Simulation summary

r2SCAN+rVV10 on rescaled r2SCAN geometries gives an Ar interstitial (Ar_i) in titanium carbide (TiC) in Fm-3m, No. 225 (another low site, Ar takes a site of C and pushes that atom out, Ar next to 6 Ti and 13 C, host C displaced off the lattice sites, 0.06 Å from the nearest ideal C site) (remark: not checked against measurements; the lowest interstitial has a host atom off its site, which may take a high barrier to reach) a ZPE-uncorrected site energy measured from the r2SCAN-preferred argon site (coordination of 6 Ti and 4 C, host carbon displaced off the lattice sites) of 0.17 eV.
r2SCAN meta-GGA predicts that a Cl interstitial (Cl_i) in niobium monocarbide (NbC) in Fm-3m, No. 225 (another low site, Cl takes a site of C and pushes that atom out, Cl next to 6 Nb and 13 C, host C displaced off the lattice sites, 0.10 Å from the nearest ideal C site) (remark: not checked against measurements; the small cell strains the interstitial, raising its energy) has a ZPE-uncorrected site energy measured from the r2SCAN-preferred chlorine site (coordination of 6 Nb and 6 C, host carbon displaced off the lattice sites) of 0.03 eV.